Calculated properties

formula  symmetry  lab value  method  result
vacancy-ordered double perovskite potassium hexabromostannate  Fm-3m, cubic  K2SnBr6 (phase not stated): formation enthalpy = -1218 kJ/mol (298 K)  vdW-DF3-opt2  formation energy -1.19 eV/atom
ordered Cs3PoBr0.5Cl0.5  P4mm, tetragonal  -  r2SCAN+rVV10  volume 51.3 Å³/atom
Cr2Pd4Ge  I4/mmm, tetragonal  -  DFT (PBE)  largest atomic moment 3.09 μB; magnetisation 0.00 T; size of the spin polarisation at Fermi level 0.0 %; lead of parallel spins over the best other order -475 meV per magnetic atom
Cu2CrO5  C2/c  -  r2SCAN meta-GGA  density 4.72 g/cm³; cohesive energy 4.42 eV/atom
ytterbium oxybromide  P4/nmm, tetragonal  -  the free ion's multiplets  free f ion's effective moment at 300 K 4.5 μB
LiSrSb  F-43m, cubic  -  r2SCAN meta-GGA  formation energy -0.98 eV/atom
BeAl2SiAs4  I-42m, tetragonal  -  r2SCAN+rVV10  magnetic moment 0.00 μB/atom
Na6CdSe4  P63mc, hexagonal  -  HSEsol  calculated least direct gap 2.40 eV; density 3.39 g/cm³; energy above competing phases 2 meV/atom
Fe2Ir3Al  P-3m1, trigonal  -  r2SCAN meta-GGA  magnetic moment 0.80 μB/atom
silver antimony sulfide  Fdd2, orthorhombic  AgSbS2 (miargyrite, C2/c): density = 5.19 g/cm³  r2SCAN+rVV10  density 5.65 g/cm³; energy above competing phases 24 meV/atom; cohesive energy 3.27 eV/atom
Rb2LiWCl6  P-6m2, hexagonal  -  r2SCAN meta-GGA  density 3.67 g/cm³; energy above competing phases 49 meV/atom; cohesive energy 3.60 eV/atom
CsPb2InO6  C2/m  -  r2SCAN+rVV10  shear modulus 21 GPa; Young's modulus 56 GPa